Simulation summary

We ran r2SCAN meta-GGA on the F_O defect in a-In-Zn-O (In/Zn = 1/1) (at an O site originally bonded to Zn at 1.97 Å, In at 2.17 Å, In at 2.17 Å, In at 2.22 Å, Fermi level at the conduction band minimum, against ½F2 and ½O2) (remark: a learned potential made the glass; not checked against measurements; one site in one model) and found that its formation energy in charge state +1 is -1.65 eV.
When orthorhombic Pca2_1 HfO$_2$:Zr with Zr on 75% of cation sites and the dopants put into adjacent cation planes in turn, the planes normal to the polar phase's c axis (stress-free, Zr24Hf8O64 cell, uniform polarization reversal with oxygen crossing the cation planes, through Pbcm) is calculated with DFT-LDA (remark: the same calculation in r2SCAN+rVV10 missed its lab check; real films switch at far lower fields), the ideal coercive field from the steepest point of the switching energy profile, forward is 15.3 MV/cm and the ideal coercive field from the steepest point of the switching energy profile, backward is 15.2 MV/cm.
We ran rev-vdW-DF2 on the formation of CHOH* and O* from HCOOH* on the Ru(0001) slab with EtCp preadsorbed at a surface density of 1.9 nm⁻² (1.59 nm² cell) and found that its transition-state O–C bond length for the bond being broken is 1.84 Å, its modulus of the imaginary harmonic frequency of the transition structure on a rigid slab is 300 cm^-1, its q$_{Bader}$(ads) at the TS is -0.77 e and its ZPVE correction to the forward barrier height is -0.03 eV.
When Mg-Si co-doped h-BN-like AlN (25% Mg, 25% Si of cation sites), constrained to be planar (stress-free, one quasi-random Al24Mg12Si12N48 cell) is calculated with r2SCAN+rVV10, the effective coordination number around Al is 4.5, the average first-shell bond length of Al is 1.940 Å, the effective coordination number around Mg is 4.8, the average first-shell bond length of Mg is 2.070 Å, the effective coordination number around Si is 4.1 and the average first-shell bond length of Si is 1.816 Å.
When the reaction [C6H5N]H* + Ru(EtCp)2 → [C6H5N]Ru(EtCp)* + EtCpH (Ru(EtCp)2 = bis(ethylcyclopentadienyl)ruthenium) at a full inhibitor layer of aniline (bound by aniline → C6H6N* + ½ H2; 2.6 per nm²) on clean Mo(110) surface (1.54 nm² cell) is calculated with r2SCAN+rVV10 (remark: not checked against measurements), the transition-state energy relative to the separated reactants is 2.87 eV, the activation energy from the adsorbed state is 3.68 eV, the ΔE$_r$ for forming the adsorbed products from the non-interacting reactants is 2.65 eV and the net reaction energy with reactants and products at infinite separation is 1.82 eV.
When gaseous AlMe(hfac) (name: (hexafluoroacetylacetonato)(methyl)aluminium) is calculated with ωB97X-D3(BJ), the stockholder (Hirshfeld) charge on Al is 0.74 e, the total Hirshfeld charge of the methyl group is -0.10 e, the Hirshfeld charge on the hexafluoroacetylacetonato ligand is -0.64 e, the Hirshfeld spin on Al is 0.02, the net Hirshfeld spin population (α − β) on Me is 0.00 and the Hirshfeld spin population on the hexafluoroacetylacetonato ligand is 0.98.
When Cp-covered Hf/N-terminated HfN(100) (1.03 nm² cell) is calculated with rev-vdW-DF2 (remark: the program warned about an electronic state), the Φ at 2.9 adsorbates per nm² is 3.69 eV, the mean atoms-in-molecules (Bader) net charge per adsorbate at 2.9 per square nanometre is -0.64 e, the Φ at 3.9 adsorbates per nm² is 4.19 eV and the mean atoms-in-molecules (Bader) net charge per adsorbate at 3.9 per square nanometre is -0.62 e.
We ran a collision-limit estimate on CCSD(T)//PBE0-D3(BJ) on the gas-phase reaction [InI3]2 → 2 InI3 (remark: not checked against measurements) and found that its log10(k∞,max/s⁻¹) at 200 °C is 7.7, its log10(k∞,max/s⁻¹) at 300 °C is 9.7 and its log10(k∞,max/s⁻¹) at 400 °C is 11.1.